DFT results

HSE gives an Al vacancy in sapphire (Al2O3) (charge 0, spin 3/2, about C3 symmetry, nucleus: Al with 6 O at 1.86 to 1.97 Å, 3.0 Å from the atom with the most spin, mean of 3 alike) (remark: the ground state is unsure; the isotropic part lacks core polarization) an isotropic ²⁷Al hyperfine coupling a of -1.06 MHz and an axial ²⁷Al hyperfine coupling b (A∥ = a + 2b) of 0.29 MHz. HSE gives a pair made of C substituting for N and a N vacancy in AlN (charge -1, spin 1/2, about Cs symmetry, nucleus: Al with 2 N at 1.90 Å and 1 C at 1.92 Å, 3.15 Å from the atom with the most spin) (remark: the isotropic part lacks core polarization) an isotropic ²⁷Al hyperfine coupling a of 178 MHz and an axial ²⁷Al hyperfine coupling b (A∥ = a + 2b) of 12.2 MHz.